Simulation summary

crystal  symmetry  case  functional  E_vac − E_F [eV]
rhombohedral Pt₂Te₃(0001) surface  R3̄m  Te-terminated, with Pt, Te, Te and Pt beneath  r2SCAN+rVV10  4.67
Hf2NiRuSb2  I-42d  (101) surface, ending in Ni over HfSb and Ni  r2SCAN  3.97
D03 LaMg₃(1 1 1) surface  -  terminated by half a layer of Mg, with Mg and La beneath  r2SCAN  3.70
EuIrAl4Si2  P4/mmm  (001) surface, ending in half a plane of Eu over Si  r2SCAN  2.82